| Crystal | Symmetry | Method | Formation energy [eV per atom] |
|---|---|---|---|
| HoScS₂ | R3̄m, #166 | GGA-PBE | -1.93 |
| LiCoPO4 | Pnma | r2SCANh | -2.28 |